DFT results

| Crystal | Symmetry | System | Method | Remark | Result |
|---|---|---|---|---|---|
| BaFe$_{4}$O$_{7}$ | P6$_{3}$/m | (10$\bar{1}$0) face, top layer BaFe$_{2}$O$_{4}$, then Fe$_{4}$O$_{6}$ | r²SCAN+U | - | surface energy σ 1.02 J/m2 |
| CrSe$_{4}$Te | C2/m | - | r²SCAN+rVV10 | - | exfoliation energy normalised by in-plane area 18.9 meV Å⁻²; energy per atom required to isolate a layer from the bulk 77 meV atom⁻¹; exfoliation energy for a more favorable stacking order 20.1 meV Å⁻²; monolayer DOS at E$_{F}$ 0.22 per eV per atom; monolayer band overlap 0.22 eV |
| rhombohedral As$_{2}$Te$_{3}$ | - | - | r²SCAN+rVV10 | - | closest As–Te contact distance 2.83 Å |
| Sr2YbTaO6 | P21/c | (010) surface, ending in O over O and SrO | r²SCAN | - | energy of occupied surface states above the valence band maximum 0.26 eV; azimuthally averaged tensile surface stress 1.0 N/m |
| hexagonal GeO$_{2}$ | - | Hf$_\text{Ge}$–Vac$_\text{Ge}$ | HSE06 | Hf_Ge–v_Ge(-2) can rearrange into a lower defect | net magnetic moment of the defect with charge -2 0 Bohr magnetons |
| Cs$_{2}$F$_{6}$Zr | P$\bar{3}$m1 | Vac$_\text{F}$, in the growth that favours it most | r²SCAN with HSE06 band edges | - | E$_{f}$(q = +1, E$_{F}$ = E$_{VBM}$) -5.96 eV; E$_{f}$(q = 0, E$_{F}$ = E$_{VBM}$) 1.17 eV; E$_{f}$(q = -1, E$_{F}$ = E$_{VBM}$) 9.79 eV |
| monoclinic Ga$_{2}$O$_{3}$ | - | C$_\text{O}$–H$_\text{i}$ | r²SCAN | C_O–H_i(+5) may not be converged; the host may rearrange around C_O–H_i(+5) | binding energy for (C$_\text{O}$–H$_\text{i}$)$^{•••••}$ from C$_\text{O}^{••••}$ + H$_\text{i}^{•}$ (positive if bound) -1.28 eV |
| FSSr | Cmce | H$_\text{i}$, in the growth that favours it most | r²SCAN with HSE06 band edges | - | E$_{f}$(q = +1, E$_{F}$ = E$_{VBM}$) 1.47 eV; E$_{f}$(q = 0, E$_{F}$ = E$_{VBM}$) 1.77 eV; E$_{f}$(q = -1, E$_{F}$ = E$_{VBM}$) 2.46 eV |